Calculated properties

With HSE06, we obtain for a Si vacancy near the SiO₂/4H-SiC(11̄00) interface (2.1 Å into the 4H-SiC from interface 2, at a site bonded to 4 C) (remark: one site in one model; a metastable level; this method missed its lab check) a thermodynamic charge-state transition energy (-1/-2) measured from the valence band top of 4H-SiC of 2.65 eV, an ε(-1/-2) relative to the conduction band minimum of 4H-SiC, measured downward of 0.48 eV, a (-1/-2) charge transition level above the VBM of amorphous SiO₂ of 5.15 eV and a separation between the amorphous SiO₂ conduction-band edge and the -1/-2 trap level, EC − Et of 2.32 eV.